Simulation summary

Crystal & Symmetry & Method & Magnetic moment [μ_B/atom] \\
\hline
In2BiTe & P4/mmm & r2SCAN+rVV10 & 0.00 \\
rhombohedral rhenium diboride & No. 166 & optB86b-vdW & 0.00 \\
tetragonal ScCu7As & No. 129 & r2SCAN & 0.00 \\
MgTi6N8 & Fm-3m & r2SCAN & 0.00 \\